amorphous Si₄₀O₇₀ cell representing SiOₓ at x = 1.75, one H2 molecule, guest at the saddle point in one glass model's migration bottleneck, inside a ring with 7 Si and 6 O members, centred 2.45 Å from the nearest atom before gas insertion, tightest contact H to O 2.58 Å
functional: r2SCAN+rVV10
remark: the glass is a bond-switching model
harmonic wavenumber of the guest with the glass held still (highest mode): 4440 cm-1
harmonic wavenumber of the guest with the glass held still (2nd highest mode): 570 cm-1
harmonic wavenumber of the guest with the glass held still (3rd highest mode): 350 cm-1
harmonic wavenumber of the guest with the glass held still (4th highest mode): 240 cm-1
harmonic wavenumber of the guest with the glass held still (5th highest mode): 150 cm-1

perovskite CaTiO₃ containing 1 Ca vacancy and 2 interstitial H per 8 formula units, lowest in energy of the arrangements tried, cell shape and volume relaxed, space group P1
functional: HSE06 on r2SCAN+rVV10 geometries
remark: not checked against measurements
computed band gap: 4.04 eV